Compound	Case	Theory	Remark	ΔE_ZPE of adsorption, prior to reaction [eV]
otherwise H-passivated 4H-SiC(0001)	reaction SiCl3CH3(g) → SiCl2CH3* + Cl* (dissociative adsorption) at two neighbouring top atoms (bare Si and bare Si), 0.98 nm² slab cell	r2SCAN+rVV10	a structure isn't fully relaxed; its electronic state is in doubt	0.01